mBEEF gives Co_Ti (15-fold site) in Mn5Si3-type pentatitanium trisilicide (sublattice concentration 1/20) (remark: doubtful: it includes the strain energy of another functional's geometry) a substitution energy of 1.78 eV.
MACE-MPA-0 (machine-learned potential) gives neutral V_S (next to 4 Ca and 2 Sr) in CaS5Sr4 (I4/mmm) (30-atom host supercell, chemical potentials taken from the elemental phases) a formation energy of 4.65 eV.
DFT (PBEsol) gives the (100) Al4Co3Ni2Ru3 surface (P2/m) (film thickness 18.2 Å) a magnetic moment of 0.21 μB per atom.
DFT (PBEsol) predicts that CoNi2Cu5 (R3m) has a magnetic moment of 0.29 μB per atom.